Calculated properties

Compound	Symmetry	Theory	Real relative permittivity (n² − k²) at 633 nm	Imaginary dielectric function ε2(633 nm)
ScTa2C2 (scandium tantalum carbide)	No. 15	DFT-r2SCAN	-0.34	17
Sc3NbN4 (scandium niobium nitride)	No. 65	DFT-r2SCAN	-2.7	3.3
Y2Rh4Sn3	Cmce	DFT-r2SCAN	-0.21	19
Y2Cu3ZnGa4	P-4m2	DFT-r2SCAN	-4.3	8.7
Cu3V4O12	Im-3	r²SCAN+U	11	7.4
intermetallic Au2GaSn	No. 59	DFT-r2SCAN	-25	28
intermetallic Y3Al4Sn2	No. 12	DFT-r2SCAN	1.5	27
TaRh5In4	P4/mmm	DFT-r2SCAN	2.1	16
La2Rh4Ge3Bi	No. 115	DFT-r2SCAN	-2.4	14
Nd3Ni6Si2	Im-3m	DFT-r2SCAN	-14	27
Ti2GaSb3 (titanium gallium antimonide)	No. 115	DFT-r2SCAN	17	24
SrRh5Sb3 (strontium rhodium antimonide)	No. 63	DFT-r2SCAN	-4.2	20
TiPt6Sb (titanium platinum antimonide)	No. 123	DFT-r2SCAN	13	33
intermetallic GdFe4Al8	No. 139	DFT-r2SCAN	0.65	18
Ru3AlGe2 (ruthenium aluminum germanide)	No. 123	DFT-r2SCAN	9.9	9.6
Pd6Sr2SiSb	No. 12	DFT-r2SCAN	0.59	17
intermetallic Mg3HfIr4	No. 123	DFT-r2SCAN	0.24	24
Pt6In2B (platinum indium boride)	No. 225	DFT-r2SCAN	-9.3	29
intermetallic BaZnGa	No. 12	DFT-r2SCAN	3.1	14
LaBiSb (lanthanum bismuth antimonide)	No. 63	r²SCAN+rVV10	5.3	18
intermetallic Ca4CoSn8	No. 25	DFT-r2SCAN	-11	14
La3Mn2N6 (lanthanum manganese nitride)	No. 139	DFT-r2SCAN	7.4	7.8
intermetallic Zr2NbIn	No. 123	DFT-r2SCAN	-1.2	23
intermetallic BaMg3Ag	No. 11	DFT-r2SCAN	-13	15